Computed values

* trigonal SnGeSi in P3m1, +2.4% uniaxial strain along [0001]: optB88-vdW density of states N(E) averaged over approximately EF ± 0.2 eV 0.066 states/eV per atom, energy difference ΔE with respect to the unstrained lattice 5.043 meV atom⁻¹, σ_uniaxial (tensile > 0) 2.484 GPa
* tetragonal NbTi2MoN4 in P4/mmm, at 2 GPa: DFT-PBEsol density of states N(E) averaged over approximately EF ± 0.2 eV 0.528 states/eV per atom